Calculated properties

* Rb2Ag2PdCl6 (space group C2/m): r2SCAN+rVV10 shortest Pd–Cl bond length 2.31 angstrom, shortest Ag–Cl bond length 2.43 angstrom, shortest Rb–Cl bond length 3.19 angstrom
* EuCu(CO3)2 (space group C2/c): DFT (r2SCAN) shortest C–O bond length 1.27 angstrom, shortest Cu–O bond length 1.88 angstrom, shortest Eu–O bond length 2.50 angstrom
* Hf2TiNi2 (space group P4/mbm): DFT (r2SCAN) minimum Ni–Ni interatomic distance 2.56 angstrom, shortest Hf–Ni bond length 2.61 angstrom, shortest Ti–Ni bond length 2.82 angstrom
* MgHf3Rh4 (space group R-3m): DFT (r2SCAN) shortest Hf–Rh bond length 2.71 angstrom, shortest Mg–Rh bond length 2.82 angstrom
* Rb4NpPu3S8 (space group R-3m): r2SCAN+rVV10 shortest Np–S bond length 2.82 angstrom, shortest Pu–S bond length 2.82 angstrom, shortest Rb–S bond length 3.33 angstrom
* Ti12PtIn3 (space group P4/mmm): DFT (r2SCAN) shortest Ti–Pt bond length 2.78 angstrom, minimum Ti–Ti interatomic distance 2.78 angstrom, shortest Ti–In bond length 2.95 angstrom
* NaH2F3 (space group Pnma): DFT (r2SCAN) shortest H–F bond length 1.00 angstrom, shortest Na–F bond length 2.27 angstrom
* L12 HfPt3 (space group Pm-3m): DFT (r2SCAN) shortest Hf–Pt bond length 2.83 angstrom
* Li4BiSc3S8 (space group R-3m): DFT (r2SCAN) shortest Li–S bond length 2.59 angstrom, shortest Sc–S bond length 2.60 angstrom, shortest Bi–S bond length 2.74 angstrom
* BaSn2O3 (space group C2/m): r2SCAN+rVV10 shortest Sn–O bond length 2.07 angstrom, shortest Ba–O bond length 2.69 angstrom
* inverse trirutile Cr2WO6 (space group P4_2/mnm): r2SCAN+U shortest W–O bond length 1.91 angstrom, shortest Cr–O bond length 1.96 angstrom
* Rb4PoO (space group Cmcm): r2SCAN+rVV10 shortest Rb–O bond length 2.55 angstrom, shortest Rb–Po bond length 3.75 angstrom
* Rh3Au2Bi8 (space group Cmmm): r2SCAN+rVV10 shortest Rh–Bi bond length 2.88 angstrom, shortest Au–Bi bond length 3.01 angstrom
* Y2MnPdC (space group P4/mmm): DFT (r2SCAN) shortest Mn–C bond length 1.93 angstrom, shortest Y–C bond length 2.46 angstrom, shortest Y–Pd bond length 3.13 angstrom
* Na5WO6 (space group C2/m): DFT (r2SCAN) shortest W–O bond length 1.93 angstrom, shortest Na–O bond length 2.28 angstrom
* AgIn2 (space group Cmmm): DFT (r2SCAN) shortest Ag–In bond length 3.00 angstrom